Simulation summary

Formula  Space group  Theory  Remark  Energy of mixing from Co2Ag3Al2 and Co2Cu3Al2 in the C2/m structure [meV/atom]
Co<sub>4</sub>Cu<sub>3</sub>Ag<sub>3</sub>Al<sub>4</sub>  P-1  MACE-MPA-0 (machine-learned potential)  doubtful: the cell and its end members may not have kept one structure  35.86